DFT results

r2SCAN predicts that tungsten diarsenide(100) surface (C2/m) (t$_{film}$ = 8.0 Å) (remark: doubtful: it includes the strain energy of another functional's geometry) has a surface formation energy of 1.26 J m⁻².